DFT results

Q: What does revPBE give for a 2D form of Sb2Se2Te (remark: doubtful)?
A: The ionization energy is 4.76 eV.

Q: What does SCAN give for rhombohedral Sc2LuTiO6 in R32?
A: The largest spin moment on one atom is 0.827 μB.

Task: estimate the rVV10 result for hexagonal MnBN2 in P-6m2 (remark: without LO-TO splitting).
Answer: highest zone-center phonon frequency 1094 cm-1

Task: estimate the WC result for monoclinic Ni3Pd2 in C2/m (in the ferromagnetic phase).
Answer: formation energy 0.05 eV/atom